collision-limit rate theory on PBE0-D3(BJ)//ωB97X-D3(BJ) run on the gas-phase protolysis CoCl2 + N2H4 → Co(NH2NH)Cl + HCl (remark: the same calculation in ωB97M-V missed its lab check on rates; no saddle was found, and the real rate may be far lower; the pair may be trapped as a complex) finished: log10 of an upper limit on the rate constant (cm³ molecule⁻¹ s⁻¹) at 100 °C in the high-pressure limit = -18.2, log10 of an upper limit on the rate constant (cm³ molecule⁻¹ s⁻¹) at 200 °C in the high-pressure limit = -16.2, log10 of an upper limit on the rate constant (cm³ molecule⁻¹ s⁻¹) at 300 °C in the high-pressure limit = -14.8, log10 of an upper limit on the rate constant (cm³ molecule⁻¹ s⁻¹) at 400 °C in the high-pressure limit = -13.8
collision-limit rate theory on r²SCAN-D4//ωB97X-D3(BJ) run on exchange reaction Ta(CH3)3Cl2(g) + BH3(g) → TaH(CH3)3Cl(g) + BH2Cl(g) (remark: not checked against measurements; no saddle was found, and the real rate may be far lower) finished: log10 of an upper limit on the rate constant (cm³ molecule⁻¹ s⁻¹) at 100 °C in the high-pressure limit = -20.1, log10 of an upper limit on the rate constant (cm³ molecule⁻¹ s⁻¹) at 200 °C in the high-pressure limit = -17.4, log10 of an upper limit on the rate constant (cm³ molecule⁻¹ s⁻¹) at 300 °C in the high-pressure limit = -15.7, log10 of an upper limit on the rate constant (cm³ molecule⁻¹ s⁻¹) at 400 °C in the high-pressure limit = -14.4
collision-limit rate theory on PW6B95-D3(BJ)//ωB97X-D3(BJ) run on gas-phase oxidative addition CoCp(CO) + HI → CoHCpI(CO) (remark: the same calculation in ωB97M-V missed its lab check on rates; no saddle was found, and the real rate may be far lower; needs a change of spin, so may be far slower; may be far slower at low pressure) finished: base-10 logarithm of an upper bound to the singlet-path bimolecular rate constant in cm³ molecule⁻¹ s⁻¹ at 100 °C in the high-pressure limit = -9.6, base-10 logarithm of an upper bound to the singlet-path bimolecular rate constant in cm³ molecule⁻¹ s⁻¹ at 200 °C in the high-pressure limit = -9.5, base-10 logarithm of an upper bound to the singlet-path bimolecular rate constant in cm³ molecule⁻¹ s⁻¹ at 300 °C in the high-pressure limit = -9.5, base-10 logarithm of an upper bound to the singlet-path bimolecular rate constant in cm³ molecule⁻¹ s⁻¹ at 400 °C in the high-pressure limit = -9.5
collision theory for hard spheres 5 Å across run on insertion reaction ZnCl2 + SiH2 → Zn(SiH2Cl)Cl in the gas phase (remark: not checked against measurements; no saddle was found, and the real rate may be far lower; may be far slower at low pressure) finished: log10 of an upper limit on the rate constant (cm³ molecule⁻¹ s⁻¹) at 100 °C in the high-pressure limit = -9.4, log10 of an upper limit on the rate constant (cm³ molecule⁻¹ s⁻¹) at 200 °C in the high-pressure limit = -9.3, log10 of an upper limit on the rate constant (cm³ molecule⁻¹ s⁻¹) at 300 °C in the high-pressure limit = -9.3, log10 of an upper limit on the rate constant (cm³ molecule⁻¹ s⁻¹) at 400 °C in the high-pressure limit = -9.2
collision-limit rate theory on ωB97M-V//ωB97X-D3(BJ) run on gas-phase ligand exchange CuCl + SiH3N(CH3)2 → Cu(N(CH3)2) + SiH3Cl (remark: not checked against measurements; no saddle was found, and the real rate may be far lower; the pair may be trapped as a complex) finished: log10 of an upper limit on the rate constant (cm³ molecule⁻¹ s⁻¹) at 100 °C in the high-pressure limit = -25.0, log10 of an upper limit on the rate constant (cm³ molecule⁻¹ s⁻¹) at 200 °C in the high-pressure limit = -21.6, log10 of an upper limit on the rate constant (cm³ molecule⁻¹ s⁻¹) at 300 °C in the high-pressure limit = -19.4, log10 of an upper limit on the rate constant (cm³ molecule⁻¹ s⁻¹) at 400 °C in the high-pressure limit = -17.8
collision-limit rate theory on PBE0-D3(BJ)//ωB97X-D3(BJ) run on exchange reaction Zn(C2H5)2(g) + AlH3(g) → ZnH(C2H5)(g) + AlH2(C2H5)(g) (remark: not checked against measurements; no saddle was found, and the real rate may be far lower) finished: log10 of an upper limit on the rate constant (cm³ molecule⁻¹ s⁻¹) at 100 °C in the high-pressure limit = -9.3, log10 of an upper limit on the rate constant (cm³ molecule⁻¹ s⁻¹) at 200 °C in the high-pressure limit = -9.3, log10 of an upper limit on the rate constant (cm³ molecule⁻¹ s⁻¹) at 300 °C in the high-pressure limit = -9.3, log10 of an upper limit on the rate constant (cm³ molecule⁻¹ s⁻¹) at 400 °C in the high-pressure limit = -9.2
collision-limit rate theory on ωB97M-V//ωB97X-D3(BJ) run on exchange reaction ScCl3(g) + BH3(g) → ScHCl2(g) + BH2Cl(g) (remark: not checked against measurements; no saddle was found, and the real rate may be far lower) finished: log10 of an upper limit on the rate constant (cm³ molecule⁻¹ s⁻¹) at 100 °C in the high-pressure limit = -24.2, log10 of an upper limit on the rate constant (cm³ molecule⁻¹ s⁻¹) at 200 °C in the high-pressure limit = -20.7, log10 of an upper limit on the rate constant (cm³ molecule⁻¹ s⁻¹) at 300 °C in the high-pressure limit = -18.4, log10 of an upper limit on the rate constant (cm³ molecule⁻¹ s⁻¹) at 400 °C in the high-pressure limit = -16.8
collision theory for hard spheres 5 Å across run on exchange reaction Al(CH3)2Cl(g) + AlI3(g) → Al(CH3)ClI(g) + Al(CH3)I2(g) (remark: not checked against measurements; no saddle was found, and the real rate may be far lower) finished: log10 of an upper limit on the rate constant (cm³ molecule⁻¹ s⁻¹) at 100 °C in the high-pressure limit = -9.6, log10 of an upper limit on the rate constant (cm³ molecule⁻¹ s⁻¹) at 200 °C in the high-pressure limit = -9.5, log10 of an upper limit on the rate constant (cm³ molecule⁻¹ s⁻¹) at 300 °C in the high-pressure limit = -9.5, log10 of an upper limit on the rate constant (cm³ molecule⁻¹ s⁻¹) at 400 °C in the high-pressure limit = -9.5